| crystal | space group | system | functional | remark | result | measured |
|---|---|---|---|---|---|---|
| LiBeAs | P4/nmm | +3% biaxial (100) strain at constant perpendicular cell length | r²SCAN+D3(BJ) | - | calculated smallest direct gap 1.542 eV | - |
| MnPtS4 | P-1 | - | PBE0 | - | maximum atom-resolved spin moment 3.486 Bohr magnetons | - |
| HfSn3O8 | P-4m2 | - | rMS-RPBEl | - | cell volume per atom 14 Å^3/atom | - |
| akimotoite (magnesium metasilicate) | R-3 | - | HSE06+BSE | - | index of refraction n at a wavelength of 589 nm accounting for electron-hole attraction 1.772 | MgSiO3 (clinoenstatite): refractive index = 1.66 (at 589 nm, single listed index) |
| BaSb | P-6m2 | - | DFT (PBEsol) | without LO-TO splitting | highest Γ-point phonon frequency 134 cm^-1 | - |
| Mg2PbS3 | P-3m1 | +1% isotropic strain within the (0001) plane | PBEsol+D3(BJ) | - | calculated VBM–CBM gap 1.2 eV | - |
| Ga4Al3NSb6 | R3m | - | DFT (PBEsol) | - | cell volume per atom 26 Å^3/atom | - |
| Ba3La3AlGa2Si3 | C2 | - | rVV10 | - | density of electronic states g(E) within roughly 0.4 eV on either side of the Fermi level 0.772 states/eV per atom | - |
| Si2S3O | C2 | - | DFT (r2SCAN) | - | average distance from S to its 2 nearest neighbors 2.129 Å; average distance from O to its 2 nearest neighbors 1.640 Å | - |
| In3GaP3As | R3m | - | DFT (r2SCAN) | - | cell volume per atom 25 Å^3/atom | - |
| Ag2ZnSiTe4 | I-4 | - | DFT (r2SCAN) | doubtful | static dielectric constant 11 | - |
| ordered MgSn0.5Si0.5N2 | I-42m | - | DFT (PBEsol) | - | cell volume per atom 12 Å^3/atom | - |
| In2PbBr6 | R3 | - | vdW-DF-C09 | without LO-TO splitting | highest Γ-point phonon frequency 193 cm^-1 | - |
| Cs2SrCaBr6 | Fm-3m | - | GW (G0W0@HSE06) | - | calculated VBM–CBM gap 7.0 eV | - |
| SrSbBiO6 | P312 | -3% uniaxial strain along [11-20] | DFT (r2SCAN) | - | unit-cell edge length a 5.454 Å; unit-cell edge length c 5.422 Å; volumetric mass density 6.260 g/cm³; mean distance to the closest neighbouring atom 2.065 Å; shortest Bi nearest-neighbour distance 2.086 Å; longest Bi–neighbour distance in the first coordination sphere 2.109 Å | - |
| Co4HfNbSi4 | Cmmm | uniaxially strained by +2.4% along [100] | HSE12s | - | density of electronic states g(E) within roughly 0.2 eV on either side of the Fermi level 0.310 states/eV per atom; energy difference ΔE with respect to the unstrained lattice 8.386 meV atom⁻¹; uniaxial stress (+ tensile, − compressive) 8.578 GPa | - |
| SiN2 | Pa-3 | +2% [111] uniaxial strain, lateral dimensions fixed | N12 | - | energy difference ΔE with respect to the unstrained lattice 7.439 meV atom⁻¹; uniaxial stress (+ tensile, − compressive) 17.15 GPa | - |
| MoCoAl2 | P4/mmm | - | MS2 | not the ground state; doubtful | calculated VBM–CBM gap 0.0 eV | - |
| ordered Mg0.2Cd0.8O | I4/m | -2% isotropic strain within the (100) plane | hybrid DFT (HSE06) | without LO-TO splitting | highest Γ-point phonon frequency 468 cm^-1 | - |
| ordered BeCd0.5Zn0.5O2 | P3m1 | - | hybrid DFT (HSE06) | - | calculated smallest direct gap 1.905 eV; orientationally averaged effective hole mass (harmonic average) 1.228 mₑ | - |
| ordered AuSn0.5Ge0.5Br3 | R-3 | - | DFT (r2SCAN) | doubtful: the cell's symmetry or starting geometry may have kept it from a lower structure | mean clamped-ion dielectric constant 6.510 | - |
| ZnGa2Se2 | R-3m | - | hybrid DFT (HSE06) | doubtful: it relaxed to a cell whose proportions differ from the given one's by over 8% | effective mass of electrons 0.17 mₑ | - |
| BeCdSeTe | Cc | - | DFT-LDA | doubtful: it includes the strain energy of another functional's geometry | formation energy from the elements -0.5 eV atom⁻¹ | - |
| Cd2OSe | P3m1 | under an applied pressure of 1 GPa | DFT (PBEsol) | - | min. optical phonon freq. at Γ (imag. as negative) 29.09 cm^-1 | - |